Calculated properties

According to r²SCAN+rVV10, Hf3Te4 (C2/m) has a ρ × λ (worst axis) of 71.4 ×10⁻¹⁶ Ω m².